{"formula": "Mg2Nb2O7", "sg": "C2/m", "case": "(110) surface, 10.4 Å film", "xc": "DFT-PBEsol", "calculated E_g^dir [eV]": 3.206}
{"formula": "rhombohedral NaCa3Ta4N8", "sg": "R-3m, No. 166", "xc": "BEEF-vdW", "calculated E_g [eV]": 0.0}